Calculated properties

We ran transition-state theory on ωB97M-V//r²SCAN+rVV10 on the reaction OH* + BuPO3H2 → O2P(OH)Bu* + H2O (BuPO3H2 = butylphosphonic acid) on model SiOCH: methylated a-SiO2, 2.8 Si-CH3 nm⁻², 1.4 OH nm⁻² (1.45 nm² surface unit cell, gas-phase pressure of 10 Pa) (remark: not checked against measurements; one patch of a glass that a learned potential made; the slab may have a lower form) and found that its Arrhenius activation energy for product desorption into the gas phase at 250 °C is 0.39 eV and its log10 of the desorption rate constant of the gaseous product in s⁻¹ at 250 °C is 11.5.

When the reaction N-H* + SiMe3Cl → N-SiMe3* + HCl (SiMe3Cl = chlorotrimethylsilane) on a-Si3N4 surface bearing 4.3 NH2 groups and 4.3 NH groups per nm² (1.16 nm² surface unit cell, gas-phase pressure of 10 Pa) is calculated with transition-state theory on r²SCAN+rVV10 (remark: not checked against measurements; its edge-sharing tetrahedra may be unusually reactive; one patch of a glass that a learned potential made; the adsorbed by-product has given its proton to another atom; the slab has a lower form), the Arrhenius activation energy for product desorption into the gas phase at 250 °C is 0.63 eV, the log10 of the prefactor of desorption of the gaseous product in s⁻¹ at 250 °C is 16.0 and the log10 of the desorption rate constant of the gaseous product in s⁻¹ at 250 °C is 10.0.

We ran transition-state theory on HSE06-D3(BJ)//r²SCAN+rVV10 on the reaction C5H13O3Si* + H* → C5H14O3Si at a full inhibitor layer of trimethoxy(propyl)silane (bound by Si(nPr)(OMe)3 + H* → SiC5H13O2* + CH4O; 2.5 per nm²) on amorphous HfO2 with 6.7 OH per nm² (1.19 nm² cell) (remark: r2SCAN+rVV10 missed its lab check on layers' densities and losses; one patch of a glass that a learned potential made) and found that its Arrhenius activation energy for product desorption into the gas phase at 250 °C is 1.04 eV and its log10 of the desorption rate constant of the gaseous product in s⁻¹ at 250 °C is 9.9.

When the reaction C10H23OSi* + H* → C10H24OSi at a full inhibitor layer of (dimethylamino)dimethyl(octyl)silane (bound by SiMe2(nOct)(NMe2) + H* → SiC10H23* + C2H7N; 2.7 per nm²) on a-Al2O3 (7.2 OH/nm²) (A = 1.11 nm² per cell) is calculated with transition-state theory on optB88-vdW//r²SCAN+rVV10 (remark: r2SCAN+rVV10 missed its lab check on layers' densities and losses; one patch of a glass that a learned potential made; the slab has a lower form), the Arrhenius activation energy for product desorption into the gas phase at 250 °C is 2.03 eV and the log10 of the desorption rate constant of the gaseous product in s⁻¹ at 250 °C is 1.3.